Simulation summary

We ran r2SCAN+rVV10 on PdCu2Be6 (Imma, orthorhombic) and found that its mean atomic volume is 9.2 Å³/atom.